vanadium adatom on zinc (0001) by transition-state theory on r2SCAN+rVV10 (remark: this method missed its lab check on barriers) → hopping rate per path in the easiest direction at 25 °C 1.9e+10 s⁻¹, hopping rate per path in the easiest direction at 100 °C 5.8e+10 s⁻¹, hopping rate per path in the easiest direction at 250 °C 2e+11 s⁻¹
single molybdenum adatom on Cu(111) whose surface layer is a quarter Mn by transition-state theory on RPBE with PBEsol's prefactor (remark: not checked against measurements; functionals disagree on its spin; the added element's arrangement is assumed) → hopping rate per path in the easiest direction at 25 °C 740 s⁻¹, hopping rate per path in the easiest direction at 100 °C 66000 s⁻¹, hopping rate per path in the easiest direction at 250 °C 1.1e+07 s⁻¹, hopping rate per path in the easiest direction at 400 °C 1.9e+08 s⁻¹
nitrogen adatom on rhodium (111) by transition-state theory on PBEsol (remark: the same calculation in r2SCAN+rVV10 missed its lab check on barriers) → hopping rate per path in the easiest direction at 25 °C 1.4 s⁻¹, hopping rate per path in the easiest direction at 100 °C 550 s⁻¹, hopping rate per path in the easiest direction at 250 °C 490000 s⁻¹, hopping rate per path in the easiest direction at 400 °C 2.1e+07 s⁻¹
individual phosphorus adatom on the surface of monolayer 1T-ZrS<sub>2</sub> by transition-state theory on rev-vdW-DF2 with r2SCAN+rVV10's prefactor (remark: the same calculation in r2SCAN+rVV10 missed its lab check on barriers) → hopping rate per path in the easiest direction at 25 °C 5e+06 s⁻¹, hopping rate per path in the easiest direction at 100 °C 6.6e+07 s⁻¹, hopping rate per path in the easiest direction at 250 °C 1.3e+09 s⁻¹, hopping rate per path in the easiest direction at 400 °C 6.5e+09 s⁻¹